{"formula": "Fe3Am(BO3)4", "sg": "C2", "xc": "HSE06", "computed energy band gap [eV]": 3.22}